According to HSE06, In on Hf's site near the interface of amorphous HfO2 on amorphous In3GaZn2O8 (1.2 Å into the amorphous HfO2 from interface 2, at a site bonded to 6 O, Fermi level at the VBM of amorphous In3GaZn2O8, against tetragonal In and hcp Hf) (remark: one site in one model; a hybrid's energy for a metal is a doubtful reference; not checked against measurements) has a formation energy (charge +1) of 6.35 eV, a formation energy (charge 0) of 7.92 eV and a formation energy (charge -1) of 8.91 eV.
At the r²SCAN with spin–orbit coupling level, Ca2Pt2Cd (Immm, no. 71) (remark: not checked against measurements) shows a ballistic conductance per area (across the (111) plane) of 0.506 ×10¹⁵ S/m² and a ballistic conductance per area (mean over all planes) of 0.467 ×10¹⁵ S/m².
At the ωB97X-D3(BJ) level, the transition structure for formation of TaClI4 and BCl2I via gas-phase ligand exchange of TaI5 with BCl3 (step 2 of 2 along the singlet reaction coordinate) shows a B-I distance (bond that the reaction forms) of 2.20 Å and a B-I Mayer bond order (bond that the reaction forms) of 0.99.
At the G0W0@ωB97X-D3(BJ)//ωB97X-D3(BJ) level, gaseous Sn(nBu)Cl3 (name: butyltrichlorotin) (remark: not checked against measurements) shows a binding energy of occupied level 14 (counted from the highest, with levels of like energy grouped) of 19.9 eV, a binding energy of occupied level 15 (counted from the highest, with levels of like energy grouped) of 21.3 eV, a binding energy of occupied level 16 (counted from the highest, with levels of like energy grouped) of 23.9 eV, a binding energy of occupied level 17 (counted from the highest, with levels of like energy grouped) of 24.7 eV, a binding energy of occupied level 18 (counted from the highest, with levels of like energy grouped) of 25.6 eV and a binding energy of occupied level 19 (counted from the highest, with levels of like energy grouped) of 25.7 eV.
According to r²SCAN+rVV10, the etch step (*O)2SiF2 + HF(g) + HF(g) → (*O)SiF3 + *OH + HF(g) (HF breaking the Si-O back bond, with a second HF as the proton's relay; once the site has reacted with 1 HF) on a-SiO2 with a surface fluorine concentration of 4.1 at./nm² (Si site with initial bond lengths Si-F 1.56, 1.57 Å and Si-O 1.60, 1.60 Å, breaking the 1.60 Å bond, 1.45 nm² cell) (remark: one patch of a glass that a learned potential made; one site of one small amorphous model; the surface is metastable, as it has a lower form) has a length of the new Si-F bond in the product of 1.56 Å and a length of the new O-H bond in the product of 0.97 Å.
At the PBEsol level, wurtzite-type AlN with magnesium substituted on 16.7% and zirconium on 16.7% of the cation sites (biaxially strained (-3%) (0001) film, single Al32Mg8Zr8N48 SQS, coherent polarization reversal through the layered hexagonal phase) (remark: not checked against measurements) shows a switching barrier of 436.0 meV per formula unit, an energy of the reversed state relative to the start, with the dopants left in place of -4.8 meV per formula unit and a spontaneous polarization (half the charge switched along c) of 131.9 μC/cm².
At the transition-state theory on r²SCAN+rVV10 level, the etch step *OH + *OH → *O + H2O(g) (H2O forming from OH and a neighbouring OH; once the site has reacted with 2 HBr) on clean (110) surface of IrO2 (in-plane supercell area: 1.20 nm2) (remark: not checked against measurements; the initial surface may have a lower form; the products lie above the transition state) shows a log10 of the rate constant of crossing the barrier in s⁻¹ (25 °C) of -30.5, a log10 of the rate constant of crossing the barrier in s⁻¹ (250 °C) of -11.3 and a log10 of the rate constant of crossing the barrier in s⁻¹ (600 °C) of -1.1.
At the LC-ωPBE-D3(BJ)/SMD//B3LYP-D4 level, the reaction SiF3-OHf(OH)3 + H2O assisted by H3PO4 (aqueous Si–O cleavage, Hf silicate cluster model) (with 3 extra explicit water molecules and 1 M etchant, via an associative route) (remark: this method missed its lab check; includes the metal's uptake of water; the metal may hold too few waters; forms with a further bridge, which can be much lower, were left out) shows a Gibbs energy of the reactant complex relative to the separated reactants (25 °C) of -49.1 kJ/mol, a Gibbs energy of the first transition state relative to the separated reactants (Si-O forms and 2 H transfers, 25 °C) of -36.7 kJ/mol, a Gibbs energy of the first intermediate relative to the separated reactants (adduct, 25 °C) of -59.5 kJ/mol, a Gibbs energy of the second intermediate relative to the separated reactants (adduct, 25 °C) of -38.7 kJ/mol, a Gibbs energy of the third transition state relative to the separated reactants (Si-O forms, 25 °C) of -23.0 kJ/mol and a Gibbs energy of the third intermediate relative to the separated reactants (adduct, 25 °C) of -46.4 kJ/mol.